DFT (r2SCAN) run on cadmium(II) telluride in F4̄3m, No. 216, under [110] uniaxial compressive stress finished: lateral strain normal to both the load axis and [001] at 0.8% axial compression = 0.0 %, lateral strain normal to both the load axis and [001] at 2% axial compression = 0.0 %, lateral strain normal to both the load axis and [001] at 4% axial compression = 0.0 %, lateral strain normal to both the load axis and [001] at 6% axial compression = 0.1 %, lateral strain normal to both the load axis and [001] at 8% axial compression = 0.2 %, lateral strain normal to both the load axis and [001] at 10% axial compression = 0.3 %
HSE06 on r2SCAN geometries run on amorphous phase of In-Ga-Zn-O with 10:1:1 cation stoichiometry, In atom (with a share of the trapped electrons; neighbours O at 2.15, 2.20, 2.28 and 2.33 Å; nearest metal Ga at 2.78 Å; 1.67 Å from the defect) at an O vacancy (charge 0; the missing O was bonded to 2 In and 1 Ga; nearest metals In at 1.7 Å, Ga at 1.8 Å, In at 2.6 Å, Zn at 3.7 Å and Ga at 3.8 Å) (remark: such values missed their lab check, which had only other elements; a learned potential made the glass) finished: ¹¹⁵In NMR quadrupolar coupling parameter C_Q = -268 MHz, asymmetry η_Q of the quadrupole coupling tensor = 0.41
DFT-PBEsol run on a single Ti adatom on Au(111) under 1.5% of biaxial tension (remark: not checked against measurements) finished: activation energy for adatom hopping along the easiest direction = 0.108 eV, activation energy for adatom exchange with a surface atom = 0.295 eV
r2SCAN on HSE06 geometries run on monoclinic zirconium(IV) oxide in P2₁/c, No. 14, Mg-Ta pair (Mg_Zr–Ta_Zr), charge 0, spin 1/2, about C1 symmetry, nucleus: Zr with 7 O at 2.06 to 2.26 Å, 2.26 Å from the atom with the most spin (remark: this charge is never the stable one; the isotropic part is numerically unsure by about 3 MHz; the isotropic part lacks core polarization; in a test radical the isotropic part was over 25% off the all-electron value) finished: a_iso(⁹¹Zr) = 9.79 MHz
r2SCAN+rVV10 run on α-cristobalite SiO2(101) with 4.9 single silanols per nm², band of the rock of CH3 bonded to C (mixed with the N-C stretch of CH2 bonded to C and N; C-C stretch of CH3 bonded to C; the 2nd highest in wavenumber of 3 such; one mode per cell) at the reacting site after the step O-H* + Hf(NEtMe)4 → O-Hf(NEtMe)3* + HNEtMe, 1.6 nm² cell (remark: the product may have lower forms) finished: contrib. of named motion to band = 22 %
r2SCAN on HSE06 geometries run on cubic diamond (carbon), Mg-N pair (Mg_C–N_C), charge +1, spin 1, about C3v symmetry, nucleus: C with 4 C at 1.48 to 1.55 Å, 1.48 Å from the atom with the most spin, mean of 3 alike (remark: in a test radical the isotropic part was over 25% off the all-electron value) finished: A_iso(¹³C) = -7.07 MHz, axial component b of the carbon-13 hyperfine tensor (A∥ = a + 2b) = 1.06 MHz
PBEsol ΔSCF on r2SCAN+rVV10 geometries run on bare C54-TiSi2(001), C atom (bonded to H, N and 2 C; one of 2 alike) of intact adsorbed SiH3(NiPr2), coverage 0.64 per nm² (remark: its lab check passed, but had no case like this; the thin slab distorts; the surface is metastable, as it has a lower form; a bond of the surface opens; the hole is probably overscreened in this small cell; a charge-transfer final state, so the main line may lie higher) finished: binding energy of the C 1s photoemission line (zero at the Fermi level, calibrated using one measured line) = 286.18 eV
G0W0@ωB97X-D3(BJ)//ωB97X-D3(BJ) run on gaseous CHFCl2, name: dichlorofluoromethane finished: electron binding energy of occupied level 7, numbered downward from the highest with degenerate levels taken together = 19.2 eV
HSE06 band edges on the r2SCAN+rVV10 line-up run on ferroelectric Pca2_1 Hf₀.₅Zr₀.₅O₂(001) film sandwiched between Mo(110) electrodes under short-circuit conditions, 8-cation-layer film, cation-ordered, strained bcc Mo electrodes matching the film, abrupt single domain, cubic fluorite taken as zero polarization, Ru in place of Mo in the top electrode's first plane, the top interface at the tail of P (remark: this method missed its lab check) finished: electron Schottky barrier height with polarization pointing away from the interface = 2.30 eV, conduction-band offset from the electrode Fermi level (P toward the interface) = 1.91 eV, E_F − E_V at the interface that the polarisation points away from = 3.45 eV, E_F − E_V at the interface that the polarisation points towards = 3.84 eV
optB88-vdW//rev-vdW-DF2 run on decomposition of surface-bound Si₂Cl₆ to surface-bound SiCl₂SiCl₃ and Cl on Si-terminated NbSi₂(101̄2) bearing an Cl precoverage of 7.8 per nm², in-plane cell area 1.53 nm² (remark: the same calculation in rev-vdW-DF2 missed its lab check on clean surfaces' barriers; the surface itself rearranges; counts from the reactant's rearranged layer; only an estimate, as no saddle converged; it binds differently on the clean surface) finished: TS energy shift, covered minus clean surface, gas-referenced = 1.94 eV
r2SCAN+rVV10 run on hydroxylated wz-ZnO(101̄0) surface bearing 3.0 terminal and 3.0 bridging OH plus 3.0 H₂O per nm², reaction O-H* + SiH2(NEt2)2 → O-SiH2(NEt2)* + HNEt2 (first ligand exchange), A = 1.34 nm² per surface cell finished: new Si-O bond length in the product = 1.71 Å
harmonic transition-state theory on RPBE//rev-vdW-DF2 run on the reaction Si(CH3)(N(CH3)2)* → SiN(CH3)2* + CH3* on W(110) finished: log10 of the forward rate constant in s⁻¹ at 200 °C = -0.3, log10 of the forward rate constant in s⁻¹ at 300 °C = 2.0, log10 of the forward rate constant in s⁻¹ at 400 °C = 3.5, log10 k_b (s⁻¹ per site, unit coverages) at 300 °C = -3.2